Simulation summary

When EuNiSn3 (space group I4mm, tetragonal) ((001) in-plane biaxial strain of +1.6%) is calculated with PBEsol, the net spin moment is 1.4 μB/atom.
When MnFe2Pt2Ni5 (space group P4mm, tetragonal) is calculated with PBEsol, the net spin moment is 1.2 μB/atom.
We ran TM on Sr2LuFeO6 (space group Fm-3m) (+1% biaxial strain in the (001) plane) (remark: not the ground state) and found that its net spin moment is 0.3 μB/atom.
When FeCo10Ni (space group Pmm2) is calculated with HSEsol, the net spin moment is 1.8 μB/atom.
When Ti2CoAu (space group P4/mmm, tetragonal) is calculated with r²SCAN, the net spin moment is 0.4 μB/atom.
We ran PBEsol on ScMn6Al2Ge4 (space group P-6m2, hexagonal) (in the ferromagnetic phase) and found that its net spin moment is 0.7 μB/atom.
We ran r²SCAN on a sheet of CrBiS4 and found that its net spin moment is 0.4 μB/atom.
When Hf3FeIr2 (space group P4/mmm) (+1.2% biaxial strain in the (001) plane) is calculated with r²SCAN (remark: doubtful), the net spin moment is 0.3 μB/atom.
When Co3Ag2Cu (space group C2/m, monoclinic) is calculated with SCAN+rVV10, the net spin moment is 0.9 μB/atom.
We ran PBEsol on Ag2PuCl6 (space group C2/m, monoclinic) and found that its net spin moment is 0.4 μB/atom.
We ran PBEsol on Mn5Fe4Ni (space group P4/mmm, tetragonal) and found that its net spin moment is 1.6 μB/atom.
When LaNiNb2O7F (space group P4/mmm, tetragonal) is calculated with r²SCAN, the net spin moment is 0.2 μB/atom.